Simulation summary

## Ga5NPAs3 (space group No. 1), Cm-type order, 37% pairs of dissimilar atoms
GFN1-xTB (tight binding) results
E_rel (reference: Cm ordering, 42% unlike pairs): 3.354 meV/atom

## Ga2AlB2As5 (space group No. 8)
MACE-MPA-0 (machine-learned potential) results
E_rel (reference: Cm ordering, 42% unlike pairs): -2.796 meV/atom

## Si3GeC4 (space group No. 8), Cm-type order, 38% pairs of dissimilar atoms
DFT-r2SCAN results
E_rel (reference: Cm ordering, 42% unlike pairs): -2.440 meV/atom

## MgZn3Se4 (space group Cm), Cm order with 46% unlike pairs
BLYP+U+D4 results
E_rel (reference: Cm ordering, 42% unlike pairs): -0.367 meV/atom